Within r2SCAN meta-GGA, Hg₂Zn₂STe₃ in Cm is found to have a cell length a of 16.19 Å, a lattice parameter b of 4.370 Å and a unit-cell edge length c of 7.528 Å.
Si at the O position in Li₂O in Fm-3m (on 1 of 16 sublattice sites) was studied in PBEsol+SOC, where its theoretical E_gap (HOMO-LUMO) equals 0.000 eV.
Within r2SCANh, Rh at the Ga position in hexagonal YGaO₃ in P6₃cm (on 1 of 6 sublattice sites) is found to have a theoretical largest energy gap near the Fermi level of 2.014 eV, a theoretical E_gap (HOMO-LUMO) of 2.014 eV, a total spin magnetic moment of the cell of 2 μB and a largest single-site spin moment (m_max) of 1.308 μB.
Within PET-OMat-S (machine-learned potential), YZr₂Zn in P4mm is found to have a wavenumber of the lowest-lying optical phonon at the Brillouin zone centre (negative if imaginary) of 98.26 cm^-1.
In the lab, undoped AgCl (NaCl-type, Fm-3m) shows a band gap of 3.25 eV (single crystal, indirect, optical absorption). Cu substituting for Ag (site 1 of 4) in AgCl in R3m (1 in 16) was studied in HSE06 hybrid DFT, where its theoretical largest energy gap near the Fermi level equals 2.293 eV and its theoretical E_gap (HOMO-LUMO) equals 2.293 eV.
Within DFT (PBEsol), Al at the Si position in V₃Mo₃Si₂ in R32 (on 1 of 8 sublattice sites) is found to have an electronic DOS in a window of about ±0.4 eV centered on the Fermi energy of 0.559 states/eV per atom.
Within DFT (PBEsol), the (110) surface of Zr5RuCo4 in P4/mmm (4.5 Å film) is found to have a magnetic moment of 0.00 Bohr magnetons per atom.
Within SevenNet-l3i5 (machine-learned potential), the tetragonal TlS(100) surface in I4/mcm (3.8 Å thick layer) is found to have a surface energy of 0.14 J/m2.